DFT results

compound & system & method & remark & in-plane surface stress τ in the direction of the 5.06 Å cell vector (positive in tension) [N/m] & surface stress σ$_s$ perpendicular to the 5.06 Å cell vector (negative if compressive) [N/m] & abs. shear surface stress (along the 5.06 Å cell axis) [N/m] \\
\hline
freestanding Hf$_{0.5}$Zr$_{0.5}$O$_2$ membrane with (001) faces and 6 cation layers, derived from the tetragonal P42/nmc polymorph & indexed on a 3.6 × 3.6 × 5.2 Å cell, Hf and Zr in alternate planes, with 2 NH3 taken up on each face per 26 Å² cell & r2SCAN+rVV10 & not checked against measurements; it may have no barrier to the lower form; only metastable & -0.46 & -0.55 & 4.31 \\